Simulation summary

When the reaction Mg(C5H5)2(g) → MgC5H5* + C5H5* (dissociative adsorption; MgC5H5 goes to the As atom and C5H5 to the Ga atom) at two bonded surface atoms (bare Ga and bare As) on clean (110) face of GaAs (surface supercell of 1.35 nm²) is calculated with r2SCAN+rVV10, the Mg–As distance for the bond formed in the reaction, in the product is 2.67 angstrom and the C–Ga distance for the bond formed in the reaction, in the product is 2.07 angstrom.